LiCl (Immm), neutral Cl interstitial, under +1.6% of biaxial strain in the (110) plane, 32-atom cell by PBE -> net spin moment of the cell 1 μB, largest spin moment on one atom 0.431 μB
monoclinic Sb2AsPO10 (C2, #5), Sb-site Mo, 1 of 4 replaced by PBE -> net spin moment of the cell 1 μB, largest spin moment on one atom 0.786 μB
tetragonal Fe2MnO4 (I4_1/amd, #141), Fe-site Sn, 1 of 8 replaced by r²SCAN -> net spin moment of the cell 14 μB, largest spin moment on one atom 4.252 μB
NaLiTa2O6 (R3), neutral Li vacancy, 40-atom cell by PBE -> net spin moment of the cell 0.990 μB, largest spin moment on one atom 0.081 μB
monoclinic PdSeS (P2_1/c, #14), S-site N, 1 of 8 replaced by r2SCAN+rVV10 -> net spin moment of the cell 1 μB, largest spin moment on one atom 0.342 μB
Ge3Si3N8 (Pm), C substituting for N (site 1 of 8), 6.25% C by PBEsol -> net spin moment of the cell 1 μB, largest spin moment on one atom 0.230 μB
orthorhombic Al2GaN3 (Cmc2_1, #36), neutral N-on-Al antisite (site 2 of 2), supercell of 24 atoms by LDA (remark: doubtful) -> net spin moment of the cell 0.165 μB, largest spin moment on one atom 0.074 μB
tetragonal Ti2SrBaO6 (I4mm, #107), neutral O-site vacancy (site 1 of 2), supercell of 30 atoms by PBEsol (remark: doubtful: the moment doesn't fit the electron count, so bands are partly filled on this k-mesh) -> net spin moment of the cell 0.993 μB, largest spin moment on one atom 0.172 μB
monoclinic Zn2MgO3 (Cm, #8), neutral Mg-site vacancy (site 1 of 2), supercell of 24 atoms by LDA (remark: doubtful: the moment doesn't fit the electron count, so bands are partly filled on this k-mesh) -> net spin moment of the cell 1.868 μB, largest spin moment on one atom 0.284 μB
WMoS2Se2 (P-3m1), Bi substituting for W, 1 in 6 by LDA (remark: doubtful) -> net spin moment of the cell 0.259 μB, largest spin moment on one atom 0.070 μB
Ga4SbAs3 (P-43m), neutral Ga-on-As antisite, 32-atom cell by PBE (remark: doubtful: the moment doesn't fit the electron count, so bands are partly filled on this k-mesh) -> net spin moment of the cell 0.597 μB, largest spin moment on one atom 0.069 μB
hexagonal Mn3Zn2O8 (P6_3mc, #186), neutral O-site vacancy (next to 3 Mn), supercell of 26 atoms by PBEsol -> net spin moment of the cell 18 μB, largest spin moment on one atom 2.379 μB